First-principles data

formula	symmetry	case	theory	remark	mean electron mass [m_e]
Ba1 O6 Pb1 Sn2	P4/mmm	-	DFT-PBEsol	-	0.23
beta-P4S5	-	-	r2SCAN+D3(BJ)	doubtful	0.88
cubic BaF2	Fm-3m	-	rev-vdW-DF2	-	0.49
Al1 Ga3 O6	R3	(0001) in-plane biaxial strain of +1.6%	r2SCAN+D4	-	0.29